Formula & System & Method & Longest distance from O to its first shell of neighbours [Å] & Change in volume [%] \\
\hline
monoclinic zirconia & at 4 GPa & GGA-PBEsol & 2.212 & -2.600 \\